With r²SCAN, we obtain for Ni8Zn5HgGe2 (space group Cmmm) a distance from nickel to the furthest atom in its first coordination sphere of 3.015 Å. With PBEsol, we obtain for Co3Al2 (space group P4/mmm, #123) (+1.5% biaxial strain in the (001) plane, other dimensions held) a mean distance to the closest neighbouring atom of 2.454 Å, a minimum distance from Al to its nearest neighbors of 2.463 Å and a distance from aluminum to the furthest atom in its first coordination sphere of 2.473 Å.